Q: What does AM05 give for Li2ZnSnSTe3 [Cm] (remark: doubtful)?
A: The hole mass (harmonic mean over directions) is 0.696 m_e.